When a neutral Nb-site vacancy (site 5 of 6) in tantalum niobium molybdenum carbide TaNb₆MoC₄ [P3m1, No. 156] (48-atom cell, from the pure elements) is calculated with r2SCAN+SOC (remark: doubtful: it includes the strain energy of another functional's geometry), the E_form is 4.9 eV.
We ran MACE-MPA-0 (machine-learned potential) on the Ca-Sr-Ni-Pd compound Ca₂Sr₆NiPd [Amm2, No. 38] and found that its ΔH_f is -0.2 eV/atom.
When a (100) slab of Sr-Ga compound Sr₅Ga₂ [C2/c, No. 15] (9.0 Å film) is calculated with r2SCAN+D3(BJ) (remark: doubtful), the E_vac − E_F is 2.4 eV.
When the magnesium hafnium sulfide MgHf₂S₄ [C2/m, No. 12] is calculated with mBEEF, the DOS within ~0.2 eV of E_F is 0.379 states/eV per atom.
When a (001) slab of tantalum tungsten carbide Ta₂WC₃ [I4/mmm, No. 139] (13.2 Å film) is calculated with r2SCAN+rVV10, the E_vac − E_F is 3.9 eV.
When Te substituting for I in NaH4O2I [P-1] (1 in 6) is calculated with r2SCAN+D3(BJ)-ATM, the energy of substitution is 2.6 eV.
We ran OFR2 on the CuTeSe (001) surface [P2₁3, No. 198] (12.6 Å film) and found that its theoretical band-gap energy is 0.0 eV. In the lab, bulk CuTeSe (phase not stated) shows a band gap of 0 eV (a metal, no gap).
When a (100) slab of cesium rubidium osmium oxide CsRbOsO₄ [I4̄, No. 82] (13.2 Å film) is calculated with PBEsol, the CBM depth below vacuum is 3.4 eV.
When a neutral Ru-site vacancy in yttrium ruthenium phosphide YRuP [P6̄2m, No. 189] (27-atom cell, from the pure elements) is calculated with r2SCAN, the E_form is 0.8 eV.
We ran PBEsol on the sodium lithium copper fluoride NaLiCuF₆ [P312, No. 149] and found that its DOS within ~0.2 eV of E_F is 0.591 states/eV per atom, its electron spin polarization in an energy window around E_F is 99.97 % and its largest single-site spin moment (m_max) is 0.509 μB.
When the (0001) surface of VPt3 [P63/mmc] (8.9 Å film) is calculated with HSE06, the net magnetization is 0.4 μ_B/atom.
When the ordered In₀.₂₅Ga₀.₇₅As₀.₂₅Sb₀.₇₅ (112̄0) surface [R3m, No. 160] (8.6 Å film) is calculated with LDA, the CBM depth below vacuum is 4.0 eV.
We ran r2SCAN on the lithium tin selenide LiSn₇Se₈ [I4/mmm, No. 139] (far pair) (remark: doubtful: the k-mesh, or the interpolation on it, may be too coarse) and found that its pair interaction energy (negative = attractive) is 0.448 eV.
We ran r2SCAN on ordered InTe₀.₇₅S₀.₂₅ [Pm, No. 6] (remark: doubtful: it relaxed to a cell whose proportions differ from the given one's by over 8%) and found that its m_e* is 0.32 m_0.
We ran PET-OMAD-S (machine-learned potential) on MgPd5Zn2 [I4/mmm] and found that its elastic constant C44 is 84.66 GPa, its Poisson's ratio (Voigt–Reuss–Hill average) is 0.342, its longitudinal sound speed in the polycrystalline material is 4.653 km/s, its isotropic aggregate V_S is 2.281 km/s and its θ_D from the mean sound velocity is 313.9 K.
We ran PBEsol on the Ta-Rh compound TaRh₃ [P6₃/mmc, No. 194] and found that its DOS within ~0.4 eV of E_F is 0.706 states/eV per atom.
When Sn₄GeSi₇ [P1, No. 1] is calculated with r2SCAN+SOC (remark: doubtful: the average over energy may be far from the value at the Fermi level itself, and can even change the other way), the DOS within ~0.4 eV of E_F is 0.064 states/eV per atom.
We ran PET-OMat-S (machine-learned potential) on the Rh-Ni-Ga compound Rh₃NiGa₂ [P4/mmm, No. 123] and found that its bulk modulus K is 190 GPa.
When the (11-20) surface of CoCu3Al6 [P3m1] (8.1 Å film) is calculated with r2SCAN, the DOS within ~0.2 eV of E_F is 0.301 states/eV per atom.
We ran r2SCAN on a B-on-Cu substitution in delafossite ScCuO₂ [R3̄m, No. 166] (1 in 13) and found that its lattice parameter along the a axis is 3.242 Å, its cell length c is 16.82 Å, its mean distance between the dopant and its 2 nearest neighbours is 1.291 Å and its volume change per atom is 0.388 %.
When Lu4V4SeO15 [P1] is calculated with r2SCAN, the lattice parameter along the a axis is 6.554 Å, the unit-cell edge length b is 6.725 Å and the cell length c is 7.267 Å.
We ran HSE06 on Sr₆S₅Se [C2/m, No. 12] and found that its theoretical direct gap E_g,dir is 3.805 eV.
When Sc substituting for Y in YSi2 [P6/mmm] (1 in 8) is calculated with PBEsol, the energy of substitution is 0.6 eV.
When a (110) slab of Ag-In-Sn compound AgInSn₃ [C2/m, No. 12] (12.7 Å film) is calculated with HSE06, the E_vac − E_F is 4.2 eV.
We ran r2SCAN on the iron palladium oxide FePd₂O₆ [P3̄1m, No. 162] and found that its theoretical band-gap energy is 0.0 eV.
We ran r2SCAN on the ordered Hf₀.₅Ti₀.₅TaGe (100) surface [I4mm, No. 107] (5.7 Å film) and found that its E_vac − E_F is 4.0 eV.
We ran HSE06 on a (001) slab of W-Cr compound WCr (about 12 Å thick) and found that its E_vac − E_F is 4.3 eV.
We ran rVV10 on a neutral B interstitial in Ta2WSe4Te2 [P3m1] (36-atom cell) (remark: doubtful: the cells may differ in a second way, such as a distortion that only some of them made, so their differences needn't come from the stated change) and found that its DOS within ~0.4 eV of E_F is 0.502 states/eV per atom.
When HfTiNbMn3 [I4/mmm] is calculated with r2SCAN (remark: doubtful), the ΔH_f is 0.0 eV/atom.
We ran r2SCAN+rVV10 on CaZrP₂O₈ [C2/m, No. 12] and found that its V/N is 13 Å³ per atom.
We ran TM on Hf3ZrTa2W2Si4 [Pm] (remark: doubtful: it includes the strain energy of another functional's geometry) and found that its ΔH_f is -0.8 eV/atom.
We ran PBEsol on a (112̄0) slab of Ho₂CF₂ (about 7 Å thick, with Y for the outermost Ho) and found that its mean NN distance is 2.240 Å, its height difference Δz between the highest and lowest atoms is 5.558 Å and its nearest-neighbor distance between a substituted site and the rest of the film is 2.166 Å.